Computed values

When orthorhombic F$_8$InTi$_2$ (Immm) is calculated with r2SCAN+U, the formation energy is -3.22 eV per atom.
When Li₃Rh₂PaS₆ (No. 12) is calculated with DFT (r2SCAN), the formation energy is -1.25 eV per atom.